According to DFT (r2SCAN), Tb11Ni4In9 (Cmmm) has a worst-axis resistivity scaling figure of merit ρ0 × λ of 57.7 ×10⁻¹⁶ Ω m².